Formula; Case; Theory; Remark; Reactive adsorption energy from the gas (negative if exothermic) [eV]
ClF3 adsorbed on bare TiN(100); coverage 0.86 per nm², reacted: split into Cl (on Ti) and 3 × F (on Ti), 3 Cl-F bonds opened; rev-vdW-DF2; the same calculation in r2SCAN+rVV10 missed its lab check; -12.76
2,2,6,6-tetramethyl-3,5-heptanedione (enol) adsorbed on amorphous SiO2 with 2.1 OSiMe3 and 2.1 OH per nm²; coverage 0.69 per nm², reacted: C12H23O2 (with CH3 from the surface, on Si); ωB97M-V//r2SCAN+rVV10; "not checked against measurements; one small patch, and a learned potential made the glass; the surface is metastable, as it has a lower form; other products may be lower"; -1.41
adsorbed InCl₃ on the Si₀.₅Ge₀.₅(100)-2×1 surface with singly H-terminated dimers (one H per dimer atom); coverage 0.82 per nm², reacted: its In on 1 Ge, 1 of its Cl on 1 Si, inserted into a surface bond, and in the surface 1 Ge-Si bond opened; rev-vdW-DF2//r2SCAN+rVV10; "not checked against measurements; one random arrangement of the alloy; counts from the monomer, though the vapour can be largely dimers; other products may be lower"; -1.07
BuSH adsorbed on bare NiSi(010), in the setting Pnma, whose b is the shortest axis; coverage 0.89 per nm², reacted: split into C4H9S (on Si) and H (on Si), 1 S-H bond opened; vdW-DF2; "not checked against measurements; the thin slab distorts; the surface is metastable, as it has a lower form; other products may be lower"; -1.69